CsMgTlTe2 (space group C2/m) | DFT-PBEsol | effective mass of electrons 0.61 m_e
SrMgPt2Si2 (space group P-3m1), neutral Si vacancy, 54-atom cell, from the pure elements | PET-OMAD-S (machine-learned potential) | formation enthalpy 1.5 eV
Y3AgGa12 (space group P4/mmm) | DFT-PBEsol | N(E) within ~0.4 eV of E_F 0.338 states/eV per atom
Ba4PBiO (space group I4mm), neutral Bi-on-P antisite, 35-atom cell | DFT-r2SCAN | average outward breathing displacement of the defect's nearest neighbours 0.069 Å | maximum atomic displacement in the host lattice 0.369 Å
NpCuPO (space group P4/nmm), neutral oxygen-site vacancy, supercell of 32 atoms | vdW-DF2 | N(E) within ~0.4 eV of E_F 0.822 states/eV per atom | spin polarization near E_F 90.42 % | total magnetization of the cell 26.27 μB | largest on-site spin moment 3.362 μB
Mg2MnCoNi4N2 (space group I4/mmm) | DFT (LDA) (remark: not the ground state) | N(E) within ~0.4 eV of E_F 0.792 states/eV per atom | spin polarization near E_F -13.00 %
BeHg3Te4 (space group I-42m), (100) surface plane, 9.4 Å thick layer | DFT-r2SCAN | surface energy σ 0.4 J/m²
bcc strontium, (111) surface plane, 10.8 Å thick layer | DFT-r2SCAN | work function Φ 2.4 eV [observed: Sr (fcc, Fm-3m): work function 2.74 eV (photoelectric)]
cesium hexabromotungstate(IV) (space group Fm-3m), (111) surface plane, 12.2 Å thick layer | AM05 | surface energy σ 0.1 J/m²
YNi5B2 (space group Immm), neutral yttrium-site vacancy, supercell of 32 atoms | DFT (LDA) | N(E) within ~0.4 eV of E_F 0.540 states/eV per atom
SrGaAlSe4 (space group P4/nbm), (100) surface plane, 3.8 Å thick layer | DFT (LDA) (remark: doubtful: it includes the strain energy of another functional's geometry) | surface energy σ 0.4 J/m²
hexagonal LaH3O3, neutral lanthanum-site vacancy, supercell of 28 atoms | LAK | calculated largest gap near E_F 4.607 eV | calculated energy gap between occupied and unoccupied states 0.000 eV
Y2ZnSn (space group P21/m) | r²SCAN+rVV10 | V/N 26 Å³ per atom
Fr5HF4 (space group I4/m) | PET-MAD-S 1.6 (machine-learned potential) | bulk elastic modulus 23 GPa
LiBaBO3 (space group P21/c), Zn substituting for B, 1 in 8 | SCAN+rVV10 | calculated largest gap near E_F 4.323 eV | calculated energy gap between occupied and unoccupied states 0.404 eV
Pd4AuIn (space group C2/m), (100) surface, 8.4 Å film | DFT-r2SCAN | N(E) within ~0.2 eV of E_F 0.598 states/eV per atom
Pt2Au (space group I4/mmm), (100) surface plane, 4.2 Å thick layer | v2-sregTM | N(E) within ~0.2 eV of E_F 1.551 states/eV per atom
Ni3Sn4 (space group R-3m), (0001) surface plane, 8.7 Å thick layer | DFT-HSE06 (remark: doubtful: it includes the strain energy of another functional's geometry) | surface energy σ 0.9 J/m²
Zr2Sn2PtS10 (space group P-3m1), indium atom occupying a zirconium lattice site, 1 out of 6 | rVV10 | calculated energy gap between occupied and unoccupied states 0.000 eV
Fe3CoPt4 (space group P4/mmm) | PET-OMat-S (machine-learned potential) (remark: without LO-TO splitting) | highest-frequency Γ mode without LO–TO splitting 250 cm⁻¹
Sc5Ga2Si (space group Fmmm) | OFR2 | N(E) within ~0.4 eV of E_F 1.069 states/eV per atom
Zr2BrCl3I4 (space group P1) | PET-OMat-S+D3(BJ) (machine-learned potential) | Voigt–Reuss–Hill shear modulus 5.69 GPa | isotropic Young's modulus in the Voigt–Reuss–Hill (VRH) scheme 14.43 GPa | highest phonon frequency at q = 0 for the cell used in the calculation 371.6 cm⁻¹ | mixing enthalpy with respect to C2/c ZrBr2I2 and C2/c ZrCl2I2 0.888 meV atom⁻¹ | VRH Poisson's ratio 0.268
ZrMoO4 (space group I41/amd), (110) surface plane, 3.5 Å thick layer | HISS | EA 2.2 eV
HfTi3Ga2 (space group Pmc21), (010) surface plane, 8.3 Å thick layer | DFT-r2SCAN | surface energy σ 2.2 J/m²